Simulation summary

1. AlYGe (I4/mmm, No. 139), Hf-for-Y substitution (Hf_Y), 1 in 10: rev-vdW-DF2 (remark: doubtful: it includes the strain energy of another functional's geometry) ΔE_sub 0.8 eV
2. Rb2TeO2F4 (I4/m), neutral Rb vacancy, 36-atom cell: HISS (remark: doubtful: the run may have ended in a false, metastable or unconverged electronic or spin state) calculated largest spacing between adjacent energy levels near the Fermi level 5.633 eV, calculated highest occupied to lowest unoccupied eigenvalue gap 0.000 eV, largest local magnetic moment (spin contribution) 0.206 Bohr magnetons
3. Pd8Co (I4/mmm, No. 139): GGA-PBEsol electronic DOS in a window of about ±0.4 eV centered on the Fermi energy 1.373 states/eV per atom, degree of spin polarisation around E_F -37.16 %, largest local magnetic moment (spin contribution) 2.201 Bohr magnetons
4. Nb2Co3Ge (P63/mmc), (10-10) surface, 12.6 Å film: GGA-PBEsol electronic DOS in a window of about ±0.2 eV centered on the Fermi energy 1.196 states/eV per atom
5. AlInSc2N4 (P4mm, No. 99): r²SCAN+D3(BJ) direction-averaged hole mass m_h (harmonic mean) 0.604 m0
6. Al3NiNb2 (P6_3/mmc, No. 194): PET-OMat-S (machine-learned potential) elastic stiffness c44 106.6 GPa, Poisson's ratio from the Hill-averaged bulk and shear moduli 0.213, speed of sound (longitudinal, polycrystalline) 7.012 km s⁻¹, polycrystalline transverse sound velocity 4.233 km s⁻¹, elastic-constant Debye temperature T_D 564.9 K
7. TiS2I2, Sb-for-S substitution (Sb_S) (site 1 of 2) in a sheet, 1 in 12: r²SCAN lattice parameter along the a axis 7.173 angstrom, lattice parameter b 11.92 angstrom, geometric thickness (center to center of the outermost atoms) 4.391 angstrom, average nearest-neighbor distance at the doped site 2.373 angstrom, relative variation of the area per atom -0.020 %
8. (001)-oriented GaAu6Mg5 surface (Immm, No. 71), 13.9 Å film: GGA-PBEsol electronic DOS in a window of about ±0.2 eV centered on the Fermi energy 0.299 states/eV per atom
9. SnCdO2 (P1, No. 1), neutral vacant Sn site (Va_Sn) (site 1 of 3), 24-atom cell: GAM (remark: doubtful) total magnetic moment per cell 0.138 Bohr magnetons, largest local magnetic moment (spin contribution) 0.025 Bohr magnetons
10. MoWS3Se (Pmc2_1, No. 26), isolated sheet, 2 layers: HISS+SOC calculated band gap 1.7 eV
11. Nb2TeSe5 (Pm, No. 6): TM (remark: doubtful: it includes the strain energy of another functional's geometry) ΔH_mix relative to NbTe3 (P21/m) and NbSe3 (P21/m) 10.72 meV atom⁻¹
12. GaB4As5 (Imm2): HSE calculated direct band gap 1.194 eV